DFT results

r²SCAN+D3(BJ) run on iron tantalum sulfide (FeTa2S6) in Cm, monoclinic (remark: doubtful) finished: hole mass (harmonic mean over directions) = 1.826 m_e
r2SCAN run on intermetallic Rh3Pt in Pm-3m, cubic finished: density of states within about 0.4 eV of the Fermi level = 1.457 states/eV per atom
HSE06 run on Zn2MgK3As3O12 in C2, monoclinic finished: energy of mixing from KMgAsO4 and KZnAsO4 in the I-4 structure = 0.016 meV/atom
HSE06 run on intermetallic LaYPdCu in F-43m, cubic, (1 1 0) slab, 7.5 Å thick film (remark: doubtful: it includes the strain energy of another functional's geometry) finished: surface energy = 0.91 J/m2
HSEsol+SOC run on rubidium sodium magnesium oxide (RbNaMgO2), (001) thin film, thickness ≈ 9 Å, indices referred to the ordered cell, Cs substituted for the outermost Rb finished: computed band gap = 2.77 eV
LDA run on CoSn2 (cobalt distannide) in I4/mcm, tetragonal, (1 0 0) slab, 6.3 Å thick film finished: work function = 4.37 eV
HISS run on LaRuGe in P4/nmm finished: density of states within about 0.2 eV of the Fermi level = 0.646 states/eV per atom
PBEsol run on intermetallic Zr3PtNi2Zn3 in P-62m, hexagonal, (10-10) slab, 18.0 Å thick film finished: surface energy = 2.25 J/m2
PBE0 run on francium iridium oxide (Fr4IrO4) in C2/m, monoclinic (remark: not the ground state) finished: largest spin moment on one atom = 1.727 μB
HSE12s run on intermetallic Ta2Mo5 in R-3m, rhombohedral, (10-11) slab, 3.8 Å thick film (remark: doubtful: it includes the strain energy of another functional's geometry) finished: surface energy = 3.35 J/m2
HSE06 run on intermetallic ZrCoNiSn in F-43m, cubic, (1 1 0) slab, 11.0 Å thick film finished: computed band gap = 0.00 eV
HSE06 run on La2ScZn in P4mm finished: density of states within about 0.4 eV of the Fermi level = 0.952 states/eV per atom
HSE06 run on IrAsTe in P213, cubic, (0 0 1) slab, 15.4 Å thick film finished: mean distance to the nearest neighbour = 2.496 Å, distance between the film's outermost nuclei = 13.91 Å, shortest distance between two atoms = 2.382 Å
PBEsol run on Li2SOH2 in Pmn21 finished: electron effective mass = 0.63 m_e
r2SCAN run on t-hafnia, Hf-site vanadium, 25% V doping (remark: doubtful) finished: computed widest gap near the Fermi level = 1.918 eV [experiment: undoped HfO2 (phase not stated): band gap = 6.07 eV]
r²SCAN+SOC run on intermetallic ZrIn3 in I4/mmm, tetragonal finished: volume = 22.3 Å³/atom